First-principles data

crystal  space group  case  functional  computed smallest direct gap [eV]
BeCd₄Zn₃Te₈  Pm  (100) plane strained biaxially by +2%, remaining dimensions unchanged  PBE0@PBE  2.508
Hf₂ZrTiSe₈  I-4  -  DFT-PBEsol  0.212
yttrium orthoaluminate  R-3c  constrained to the LaAlO₃ lattice  HSE06@PBE  6.989
TiGeC₂  P3m1  -  DFT-PBEsol  1.370